DFT results

At the r2SCAN+rVV10 level, C$_8$H$_7$BrO$_2$ (P2$_1$) shows an average Bader charge of C of 0.16 e, an average Bader charge of H of 0.17 e, an average Bader charge of O of -1.20 e and an average Bader charge of Br of -0.08 e.
According to DFT (r2SCAN), BaLa$_2$Mg$_2$In$_2$ (R$\bar{3}$m) has an average Bader charge of Ba of 1.24 e, an average Bader charge of La of 0.86 e, an average Bader charge of Mg of 1.09 e and an average Bader charge of In of -2.57 e.